PBEsol predicts that Sc<sub>4</sub>Pt<sub>3</sub>Ga (R-3m, #166) has a ΔH<sub>f</sub> of -1.07 eV/atom.
optB88-vdW gives La<sub>3</sub>Al<sub>2</sub>Tl<sub>2</sub>Sn<sub>2</sub> (Cm, #8) (remark: doubtful: it includes the strain energy of another functional's geometry) a ΔH<sub>f</sub> of -0.47 eV/atom.
vdW-DF3-opt2 predicts that Ti<sub>2</sub>NbC<sub>2</sub>N (I4mm, #107) (remark: doubtful: it includes the strain energy of another functional's geometry) has a ΔH<sub>f</sub> of -1.20 eV/atom.
HSE06 gives TaV2Mn3 (P4/mmm) (remark: doubtful: it includes the strain energy of another functional's geometry) a ΔH<sub>f</sub> of 0.45 eV/atom.
rev-vdW-DF2 predicts that a sheet of TaWS3Se (Pm) (1 layer) (remark: doubtful: it includes the strain energy of another functional's geometry) has a ΔH<sub>f</sub> of -0.94 eV/atom.
PBEsol gives GaAl<sub>5</sub>P<sub>4</sub>As<sub>2</sub> (P3m1, #156) a ΔH<sub>f</sub> of -0.50 eV/atom.
r2SCAN predicts that AgSbHF5 (I4mm) has a ΔH<sub>f</sub> of -1.83 eV/atom.
rMS-RPBEl predicts that LaBrI<sub>2</sub> (Cmcm, #63) (remark: doubtful: it includes the strain energy of another functional's geometry) has a ΔH<sub>f</sub> of -1.70 eV/atom.
PBEsol predicts that CdGaNO (Pca2<sub>1</sub>, #29) has a ΔH<sub>f</sub> of -0.82 eV/atom.
PET-MAD-S 1.6 (machine-learned potential) predicts that VZn<sub>3</sub>Ga<sub>3</sub> (R-3m, #166) has a ΔH<sub>f</sub> of -0.13 eV/atom.
r2SCAN gives CaMgGe (P4/nmm, #129) a ΔH<sub>f</sub> of -0.63 eV/atom.
HSE06 gives InSn<sub>2</sub> (I4/mmm, #139) (remark: doubtful: it includes the strain energy of another functional's geometry) a ΔH<sub>f</sub> of 0.12 eV/atom.
mBEEF predicts that BaPtNiAl<sub>5</sub> (Imm2, #44) (remark: doubtful: it includes the strain energy of another functional's geometry) has a ΔH<sub>f</sub> of -0.70 eV/atom.
PBEsol predicts that alpha-Sr<sub>2</sub>VO<sub>4</sub> has a ΔH<sub>f</sub> of -2.89 eV/atom.
r2SCAN+D3(BJ) predicts that a sheet of Sb2SeTe2 (C2/m) (1 layer) has a ΔH<sub>f</sub> of -0.12 eV/atom.
LDA gives Cs<sub>2</sub>InCrCl<sub>6</sub> (Fm-3m, #225) (remark: not the ground state; doubtful: it includes the strain energy of another functional's geometry) a ΔH<sub>f</sub> of -1.65 eV/atom.
r2SCAN gives BiSbGa<sub>2</sub>O<sub>6</sub> (Cm, #8) a ΔH<sub>f</sub> of -1.70 eV/atom.
PBEsol predicts that ordered GaSi<sub>0.5</sub>Ge<sub>0.5</sub>O<sub>3</sub> (P31m, #157) has a ΔH<sub>f</sub> of -1.97 eV/atom.
r2SCAN+SOC predicts that TiAg4 (I4/m) (remark: doubtful: it includes the strain energy of another functional's geometry) has a ΔH<sub>f</sub> of 0.06 eV/atom.
optB88-vdW gives SrZrO<sub>3</sub> (strontium zirconate) (C2/c, #15) (remark: doubtful: it includes the strain energy of another functional's geometry) a ΔH<sub>f</sub> of -3.61 eV/atom. As measured, SrZrO3 (Pnma) has a formation enthalpy of -1767.3 kJ/mol (298 K).
mBEEF gives WPt<sub>8</sub> (I4/mmm, #139) (remark: doubtful: it includes the strain energy of another functional's geometry) a ΔH<sub>f</sub> of -0.20 eV/atom.
LDA predicts that ordered CuHg<sub>2</sub>AlTe<sub>0.5</sub>Se<sub>3.5</sub> (Pm, #6) (remark: doubtful: it includes the strain energy of another functional's geometry) has a ΔH<sub>f</sub> of -0.35 eV/atom.
r2SCAN predicts that Ni<sub>2</sub>GaS<sub>3</sub> (Cc, #9) has a ΔH<sub>f</sub> of -0.56 eV/atom.
HSE06 predicts that Nb5B2P (I4/mcm) has a ΔH<sub>f</sub> of -0.95 eV/atom.